First-principles data

Tricarbonyl(cycloheptatriene)molybdenum adsorbed on bare Pt(111) (1.07 nm² cell) was studied in optB88-vdW//r2SCAN+rVV10 (remark: not checked against measurements; a lower, reacted state exists; crowded by its periodic images; its electronic state is in doubt; the adsorbed molecule has a nearly broken bond), where its adsorption energy for molecular (undissociated) adsorption, negative if favourable equals -3.45 eV.

Within r2SCAN+rVV10, tricarbonyl(trimethylenemethane)ruthenium adsorbed on a full inhibitor layer of 1,3-dimethylimidazol-2-ylidene (bound by IMe → C5H7N2* + ½ H2; 3.8 per nm²), less one molecule per cell, on pristine Ru(0001) (in-plane cell area 1.57 nm²) (remark: not checked against measurements; the adsorbed precursor has a lower state, perhaps behind a barrier) is found to have an adsorption energy for molecular (undissociated) adsorption, negative if favourable of -0.86 eV.

Within optB88-vdW//r2SCAN+rVV10, MoO2Br2 adsorbed on a full inhibitor layer of acetic acid (bound by AcOH + NH2* → C2H3O2* + NH3; 4.3 per nm²), less one molecule per cell, on NH2/NH-terminated amorphous Si3N4 (4.3 NH2/nm², 4.3 NH/nm²) (in-plane cell area 1.16 nm²) (remark: not checked against measurements; one patch of a glass that a learned potential made; the slab has a lower form) is found to have an adsorption energy for molecular (undissociated) adsorption, negative if favourable of -1.30 eV.

Within HSE06-D3(BJ)//r2SCAN+rVV10, dimethylbis(methylcyclopentadienyl)hafnium adsorbed on SiOCH model surface of methylated a-SiO2 (2.8 Si-CH3/nm², 1.4 OH/nm²) (in-plane cell area 1.45 nm²) (remark: not checked against measurements; one patch of a glass that a learned potential made; the slab may have a lower form) is found to have an adsorption energy for molecular (undissociated) adsorption, negative if favourable of -0.95 eV.

SiH4 adsorbed on bare Si(100), with buckled dimers (p(2×2)) (1.18 nm² cell) was studied in rev-vdW-DF2//r2SCAN+rVV10 (remark: this method missed its lab check on desorption), where its adsorption energy for molecular (undissociated) adsorption, negative if favourable equals -0.39 eV.

Within r2SCAN+rVV10, dicarbonyl(methylcyclopentadienyl)(nitrosyl)molybdenum adsorbed on a full inhibitor layer of bis(dimethylamino)dimethylsilane (bound by SiMe2(NMe2)2 → SiC4H12N* + C2H6N*; 1.3 per nm²) on pristine W(110) (in-plane cell area 1.48 nm²) (remark: not checked against measurements) is found to have an adsorption energy for molecular (undissociated) adsorption, negative if favourable of -0.67 eV.

(dimethylamino)trimethylsilane adsorbed on bare WC(0001), ending in W (in-plane cell area 0.88 nm²) was studied in RPBE//r2SCAN+rVV10 (remark: not checked against measurements; a lower, reacted state exists), where its adsorption energy for molecular (undissociated) adsorption, negative if favourable equals 0.58 eV.

Isopropanol adsorbed on bare Cu(111) (0.88 nm² cell) was studied in optB88-vdW//r2SCAN+rVV10 (remark: not checked against measurements), where its adsorption energy for molecular (undissociated) adsorption, negative if favourable equals -0.60 eV.